DFT results

r2SCAN+rVV10 gives an unsupported (-101) nanosheet comprising 8 cationic layers of m-Hf0.5Zr0.5O2 (P21/c) (alternating planes of hafnium and zirconium, lateral lattice allowed to relax, areas as originally cut, pristine surfaces) (remark: this method missed its lab check) an interlayer relaxation between cation layers 1 and 2 relative to the bulk (numbered from the surface, averaged over both faces) of -13.4 %, an interlayer relaxation between cation layers 2 and 3 relative to the bulk (numbered from the surface, averaged over both faces) of -5.3 %, an interlayer relaxation between cation layers 3 and 4 relative to the bulk (numbered from the surface, averaged over both faces) of 1.1 % and an interlayer relaxation between cation layers 4 and 5 relative to the bulk (numbered from the surface, averaged over both faces) of -4.0 %.
r2SCAN+rVV10 predicts that a vacuum-separated ZrO2 (101) slab containing 8 cation planes and constructed from the non-centrosymmetric orthorhombic structure (space group Pca2_1) (c-axis polarization, per 37 Å² cell: 1 extra NH2⁻ on the positive side, 1 extra H⁺ on the negative side) (remark: not checked against measurements) has a cation interlayer relaxation Δd_1,2 vs. bulk (counted from the P+ surface) of -9.0 %, a cation interlayer relaxation Δd_2,3 vs. bulk (counted from the P+ surface) of 1.9 %, a cation interlayer relaxation Δd_3,4 vs. bulk (counted from the P+ surface) of 0.2 %, a cation interlayer relaxation Δd_4,5 vs. bulk (counted from the P+ surface) of 0.3 %, a cation interlayer relaxation Δd_5,6 vs. bulk (counted from the P+ surface) of -1.7 % and a cation interlayer relaxation Δd_6,7 vs. bulk (counted from the P+ surface) of 5.2 %.
r2SCAN+rVV10 gives a freestanding HfO2 membrane with (100) faces and 8 cation layers, derived from the tetragonal P42/nmc polymorph (indexed with a = 3.6 Å, b = 3.6 Å, c = 5.2 Å, coverage of 4 H2O per 37 Å² on each surface) (remark: not checked against measurements; it may have no barrier to the lower form; some molecules are loosely bound and turn easily; sensitive to the arrangement of H; only metastable) a (d_1,2 − d_bulk)/d_bulk for cation planes numbered from the face with higher E_vac of -10.9 %, a (d_2,3 − d_bulk)/d_bulk for cation planes numbered from the face with higher E_vac of 7.9 %, a (d_3,4 − d_bulk)/d_bulk for cation planes numbered from the face with higher E_vac of -3.6 %, a (d_4,5 − d_bulk)/d_bulk for cation planes numbered from the face with higher E_vac of 4.0 %, a (d_5,6 − d_bulk)/d_bulk for cation planes numbered from the face with higher E_vac of -5.5 % and a (d_6,7 − d_bulk)/d_bulk for cation planes numbered from the face with higher E_vac of 11.6 %.